Computed values

Compound, Case, Method, Remark, "H binding energy at fixed charge state q = +4 (free-atom reference, positive = bound) [eV]", "H binding energy at fixed charge state q = +3 (free-atom reference, positive = bound) [eV]", "H binding energy at fixed charge state q = +2 (free-atom reference, positive = bound) [eV]", "Binding energy E_b referenced to an isolated H atom, positive for a bound state, for the Fermi level at the conduction band minimum of amorphous InGaZn4O7 [eV]"
C_O + H near the interface of amorphous Al2O3 on amorphous InGaZn4O7, 0.3 Å from interface 1 on the amorphous Al2O3 side, HISS, one site in one model; includes a wider rearrangement of the stack; not checked against measurements, 1.76, 3.04, 1.61, 3.50